Calculated properties

* a Si dangling bond (backed by three O) near the interface of SiO2 on Si0.5Ge0.5(001) strained to Si, 3.6 Å into the amorphous SiO2 from interface 2, total charge 0, reaction: Si-H + NH3 → Si-NH2 + H2: HSE06 + transition-state theory with a kT/h prefactor (remark: one path at one site in one model; an end point may not be fully relaxed; the products have a lower arrangement; not checked against measurements) zero-point-corrected log10 of the reverse reaction rate in s⁻¹ at 125 °C -7.8, zero-point-corrected log10 of the reverse reaction rate in s⁻¹ at 400 °C 0.9